Computed values

gaseous Co(acac)(CO) (name: (acetylacetonato)(carbonyl)cobalt) was studied in ωB97M-V//ωB97X-D3(BJ) (remark: spin-contaminated), where its E(anion, optimized) − E(anion, neutral geometry) equals -0.26 eV.